tetragonal Ag2 Cd1 S4 Zr1 (I-42m, No. 121), -1.5% biaxial strain in the (100) plane by DFT-PBEsol -> strain energy 0.976 meV per atom, mean in-plane stress (negative in compression) -0.418 GPa
tetragonal Ga3 Ge1 Rh4 (P4/mmm, No. 123) by SevenNet-l3i5 (machine-learned potential) -> bulk modulus B 175 GPa
tetragonal Ga1 Ir2 Zr1 (I4/mmm, No. 139), on the lattice of TiIr2Ga by DFT-r2SCAN -> room-temperature resistivity 10.0 uOhm cm
monoclinic Ge1 In2 Pb1 Te2 (Cm, No. 8), +2% biaxial strain in the (001) plane by r²SCAN+rVV10 (remark: doubtful: differences from other cells or methods may come from unequal k-meshes, smearings or other settings; without LO-TO splitting) -> top zone-centre optical mode 222 1/cm